Compound  Space group  Case  Functional  Calculated band gap [eV]
Mn3Ni  P63/mmc  (10-10) surface, 4.3 Å film  vdW-DF2  0.0
tetragonal GaHg2LiTe4  I-42m  -  HSE06 hybrid DFT  1.2
CaMgS2  -  (001) film, about 8 Å thick (on the ordered crystal's own axes)  HSE06 hybrid DFT  4.1
Ag2CdI4  I-42m  (101) surface, 17.0 Å film  HISS  3.6
rhombohedral GeBi2S2Te2  R3m  sheet, 2 layers  rVV10  0.0
Mg3Y2Au4  P-3m1  (11-20) surface, 9.5 Å film  optB88-vdW  0.0
In2Ga2P3As  Cm  -  r2SCAN+D3(BJ)  0.9
antifluorite dimagnesium carbide (1 1 1)  -  12.5 Å film  evGW0@r2SCAN  1.8
Sr2AgZn  P4/mmm  (110) surface, 8.2 Å film  DFT (PBEsol)  0.0
monoclinic Ni3Pd2Pt2Fe  P2/m  -  HSE06 hybrid DFT  0.0
monoclinic Sn11Si  C2  -  SCAN0  1.0
Pd3Ag8  C2/m  (001) surface, 9.8 Å film  mBEEF  0.0